Simulation summary

According to DFT (PBEsol), Al₃Fe₃Mn₂(0 1 0) (Immm, orthorhombic) (3.9 Å thick) (remark: doubtful) has a surface energy γ of 2.38 J/m^2.
At the hybrid DFT (HSE06) level, the (100) surface of Mn2Ga5 (P4/mbm) (8.7 Å film) (remark: doubtful: it includes the strain energy of another functional's geometry) shows a surface energy γ of 0.80 J/m^2.
According to PET-OMat-S (machine-learned potential), the (10-10) surface of Na3Sr3Sb2Bi (P-62m) (14.2 Å film) has a surface energy γ of 0.53 J/m^2.
At the PET-OMat-S (machine-learned potential) level, Co₂Mn₃(1 0 0) (C2/m, monoclinic) (8.2 Å thick) shows a surface energy γ of 2.85 J/m^2.
At the DFT (r2SCAN) level, Cu₂CeSi₂(1 0 0) (I4/mmm, tetragonal) (4.0 Å thick) shows a surface energy γ of 1.71 J/m^2.
According to DFT (r2SCAN), Ni₅PdCo(112̄0) (R3m, rhombohedral) (6.3 Å thick) has a surface energy γ of 2.13 J/m^2.
According to DFT (LDA), Rh₃Zr₂Hf(0 1 0) (Immm, orthorhombic) (8.7 Å thick) (remark: doubtful: it includes the strain energy of another functional's geometry) has a surface energy γ of 2.44 J/m^2.
According to DFT (LDA), the (010) surface of Hg2Zn3Te5 (Cm) (8.8 Å film) (remark: doubtful: it includes the strain energy of another functional's geometry) has a surface energy γ of 0.32 J/m^2.
According to DFT (PBEsol), ZnAgSc₄(1 1 0) (P4/mmm, tetragonal) (9.2 Å thick) has a surface energy γ of 1.20 J/m^2.
According to DFT (r2SCAN), Pt₈Nb(0 0 1) (I4/mmm, tetragonal) (7.8 Å thick) has a surface energy γ of 2.33 J/m^2.
According to PET-OMAD-S (machine-learned potential), Sn₂Ir₂Ba(0 1 0) (Fddd, orthorhombic) (8.6 Å thick) has a surface energy γ of 1.08 J/m^2.
According to DFT (LDA), RhRuSrP₂(1 0 0) (I4̄m2, tetragonal) (5.9 Å thick) (remark: doubtful: it includes the strain energy of another functional's geometry) has a surface energy γ of 1.83 J/m^2.